Calculated properties

formula; space group; system; theory; remark; result
MgO; -; Mg-site Zn (Zn_Mg), under the most favourable growth conditions for the dopant, Δμ_Zn = 0 eV and Δμ_Mg = -2.66 eV relative to the elemental phases; r²SCAN with HSE06 band edges + a polaron self-interaction correction; not checked against measurements; formation energy with Fermi level at valence band top (charge +1) -0.76 eV
HfSiO4; I41/amd; Mo on Hf's site, in the growth that favours it most, with chemical potentials relative to the elements of -2.09 eV for Mo and -7.4 eV for Hf; r²SCAN with HSE06 band edges; "an unsure finite-size correction; not checked against measurements"; formation energy with Fermi level at valence band top (charge -4) 25.86 eV
monoclinic ZrO2; -; Zr-site Mn (Mn_Zr), under the most favourable growth conditions for the dopant, Δμ_Mn = -2.88 eV and Δμ_Zr = -7.92 eV relative to the elemental phases; r²SCAN with HSE06 band edges; not checked against measurements; "formation energy with Fermi level at valence band top (charge +2) 0.17 eV; formation energy with Fermi level at valence band top (charge +1) 0.63 eV; formation energy with Fermi level at valence band top (charge 0) 1.33 eV; formation energy with Fermi level at valence band top (charge -1) 3.76 eV; formation energy with Fermi level at valence band top (charge -2) 6.78 eV; formation energy with Fermi level in mid gap 1.15 eV"
h-BN; P63/mmc, #194; Al interstitial (Al_i), dopant-favourable growth limit, μ_Al − μ_Al(elemental) = -0.54 eV; r²SCAN+rVV10 with HSE06 band edges; "a lower state may be missing; an unsure finite-size correction; not checked against measurements"; "formation energy with Fermi level at valence band top (charge +3) -0.40 eV; formation energy with Fermi level at valence band top (charge +2) 1.39 eV"
anatase (TiO2); -; Li interstitial (Li_i), dopant-favourable growth limit, μ_Li − μ_Li(elemental) = -1.76 eV; r²SCAN with HSE06 band edges; "a lower state may be missing; not checked against measurements"; "formation energy with Fermi level at valence band top (charge +1) -3.49 eV; formation energy with Fermi level in mid gap -1.67 eV"
α-CaF2; -; Ta interstitial (Ta_i), dopant-favourable growth limit, μ_Ta − μ_Ta(elemental) = 0 eV; r²SCAN with HSE06 band edges; "a lower state may be missing; not checked against measurements"; "formation energy with Fermi level at valence band top (charge +1) 1.50 eV; formation energy with Fermi level at valence band top (charge 0) 9.84 eV; formation energy with Fermi level at valence band top (charge -1) 18.25 eV"
2H-WS2; -; W-site Ge (Ge_W), under the most favourable growth conditions for the dopant, Δμ_Ge = -1.2 eV and Δμ_W = -2.74 eV relative to the elemental phases; r²SCAN+rVV10 with HSE06 band edges; "the defect may not keep this charge in a larger cell; not checked against measurements"; formation energy with Fermi level at valence band top (charge +2) 4.73 eV
GaAs; -; Ga-site Ge (Ge_Ga), under the most favourable growth conditions for the dopant, Δμ_Ge = -0.05 eV and Δμ_Ga = -0.84 eV relative to the elemental phases; r²SCAN with HSE06 band edges; not checked against measurements; "formation energy with Fermi level at valence band top (charge +1) -0.33 eV; formation energy with Fermi level at valence band top (charge -1) 2.75 eV; formation energy with Fermi level in mid gap 0.35 eV"